crystal  symmetry  system  theory  remark  result
ordered SnSe0.5Te0.5  -  freestanding sheet  rev-vdW-DF2  -  electron affinity 3.82 eV
La3 Sn2 Zn2  Immm, orthorhombic  -  r2SCAN  -  density of states within about 0.2 eV of the Fermi level 0.714 states/eV per atom
As1 I1 Te1  C2, monoclinic  -  r²SCAN+D3(BJ)  -  volume 33.0 Å³/atom
Ba1 S6  C2/c, monoclinic  -  HSE06  -  calculated band gap 1.82 eV
Li1 Na1 S4 Sc2  P3m1, trigonal  (0001) plane strained biaxially by -3%  PBEsol  -  mean electron effective mass 0.68 m_e
C4 Hf1 Si3  Amm2, orthorhombic  -  r2SCAN  -  bulk modulus 195 GPa
Au2InBi  P4/mmm  -  PET-MAD-S 1.6 (machine-learned potential)  -  volume 24.4 Å³/atom
Mn4CuTe8  F-43m  -  LDA  doubtful: it includes the strain energy of another functional's geometry  formation energy 0.02 eV/atom
kesterite Cu2ZnGeTe4  -  uniaxially strained by +1.5% along [001], zero transverse strain  PBEsol  -  energy relative to the unstrained cell 0.954 meV/atom; uniaxial stress, positive in tension 1.151 GPa
Cd2 Pb3 Sn1 Te6  P-3m1, trigonal  P-3m1 chemical order, 17% hetero-pairs  MACE-MPA-0 (machine-learned potential)  -  shear modulus (Hill average) 14.65 GPa; Young's modulus (Hill average) 39.27 GPa; highest zone-centre vibration of the computed cell 128.9 cm⁻¹; energy relative to the P3m1 order 0.051 meV/atom; Poisson's ratio (Hill average) 0.340; longitudinal speed of sound in a polycrystal 2.871 km/s
Cu1 F6 Gd1  R-3m, rhombohedral  -  r²SCAN0  -  calculated band gap 4.44 eV
C8 Si5 Zr3  P3m1, trigonal  -  r2SCAN  -  formation energy -0.14 eV/atom
ZrPd2In  P4/mmm  -  MACE-MPA-0 (machine-learned potential)  -  volume 18.7 Å³/atom
MnP-type VS  -  (010) plane strained biaxially by -0.8%  MGGAC  -  calculated band gap 0.00 eV
Ge2 Sb1 Sc1 Te5  P3m1, trigonal  P = 3 GPa  r²SCAN0  doubtful  calculated band gap 0.97 eV
Ca3HfSnO7  I4mm  -  PBEsol  -  formation energy -2.83 eV/atom
Ag2 In1 Sn4  C2/m, monoclinic  -  r2SCAN  -  density 7.581 g/cm³; mean distance to the nearest neighbour 2.956 Å; lattice constant a 13.74 Å; lattice constant b 4.513 Å; lattice constant c 6.020 Å; β of the conventional cell 109.0 °
C6H14AgN4O12  P-1, triclinic  (001) in-plane biaxial strain of +2%, no out-of-plane cell relaxation  HSE06+D3(BJ)  doubtful: the average over energy may be far from the value at the Fermi level itself, and can even change the other way  density of states within about 0.4 eV of the Fermi level 0.076 states/eV per atom
Al3 Ir3 Si1  R-3m, rhombohedral  lattice parameters set to Co3Al3Si values  r2SCAN  -  elastic constant C33 667.7 GPa; elastic constant C44 148.1 GPa; Poisson's ratio (Hill average) 0.330; longitudinal speed of sound in a polycrystal 6.985 km/s; transverse speed of sound in a polycrystal 3.515 km/s; elastic Debye temperature 507.1 K
Au4 Pt3  Imm2, orthorhombic  lattice parameters set to Ru4Pt3 values  PBEsol  -  density of states within about 0.2 eV of the Fermi level 0.660 states/eV per atom
Al3 Ga2 Ni1 Zr3  P-62m, hexagonal  -  TM  -  density of states within about 0.2 eV of the Fermi level 0.727 states/eV per atom
O4 Pb3  Pbam, orthorhombic  +0.5% [100] uniaxial strain  HSEsol+SOC  -  mean electron effective mass 0.45 m_e
ordered GeSe0.5Te0.5  -  freestanding sheet  PBEsol  doubtful  electron affinity 3.55 eV
VCoGe  P-43m  -  r2SCAN  -  volume 14.1 Å³/atom